Computed values

Ga2Ge3Bi5 [I4/mmm] | r2SCAN+rVV10 | magnetic moment 0.00 Bohr magnetons per atom
PtGa₂ [P4/n, no. 85] | r2SCAN meta-GGA | E_form -0.56 eV per atom
Cu₂GaO₄ [Imma, no. 74] | r2SCAN+U+rVV10 | mass density 6.16 g/cm3 | formation energy ΔEcp relative to the most competing phases 74 meV/atom
TaW₂N₅ [Pbca, no. 61] | r2SCAN meta-GGA | mass density 12.16 g/cm3 | formation energy ΔEcp relative to the most competing phases 23 meV/atom | cohesive energy (E_coh) 6.73 eV per atom
HgGaTe₂ [R3̄m, no. 166] | r2SCAN meta-GGA | mean atomic volume 26.6 Å³/atom
Ag₂SiO₃ [P2₁2₁2₁, no. 19] | HSE06 hybrid DFT | calculated bandgap 2.02 eV
Cr₃Si₄O₁₂ [C2, no. 5] | r2SCAN+U+rVV10 | bulk modulus B 145 GPa
Ti₂FeRh₂Sn₂ [R3m, no. 160] | r2SCAN meta-GGA | maximum on-site magnetic moment 2.15 μB | saturation magnetic polarisation Js 0.00 T | magnitude of the spin polarization at the Fermi level 0.00 % | energy gain of the FM state over the most stable alternative spin configuration -60 meV per magnetic atom